Computed values

With DFT-PBEsol, we obtain for Al5PSb4 (R3m) (under biaxial strain of +0.5% in the (0001) plane) a volume of 27.6 Å³/atom.

Calculations on Ta4Hf5 (P-3m1) with HSE12s yield a volume of 20.7 Å³/atom.